formula, space group, case, functional, remark, "nearest-neighbour Se–Ge distance, charge state +1 [Å]", "off-center distance of the Se dopant, charge state +1 [Å]", "nearest-neighbour Se–Ge distance, charge state 0 [Å]", "off-center distance of the Se dopant, charge state 0 [Å]"
alpha-quartz germanium dioxide, P3121, Se(O), r²SCAN, this charge state isn't settled, 2.36, 0.72, 2.26, 0.70